Calculated properties

clean copper (111) versus OH-terminated amorphous SiO2 (4.1 OH/nm²), initial uptake of triethylaluminium after the inhibitor (dimethylamino)trimethylsilane (100 Pa; a layer with a one-molecule gap in each cell wherever it stays), precursor pressure of 10 Pa / transition-state theory on rev-vdW-DF2//r2SCAN+rVV10 (no better than guessing on published processes) (remark: this method missed its lab check on sticking probabilities; first steps on ideal surfaces, not a film's selectivity; one patch of a glass that a learned potential made; the limits are for a further step that takes 1 s or no time; the slab has a lower form; this approach missed its lab check on selectivity; uptake on Cu(111) may be too high; uptake on SiO2 may be too high) / lower limit of the common logarithm of the Cu(111)-to-SiO2 uptake-rate ratio at 150 °C: 1.1 / lower limit of the common logarithm of the Cu(111)-to-SiO2 uptake-rate ratio at 250 °C: 1.1 / upper limit of the log10 uptake-rate ratio Cu(111)/SiO2 at 150 °C: 4.0 / upper limit of the log10 uptake-rate ratio Cu(111)/SiO2 at 250 °C: 4.5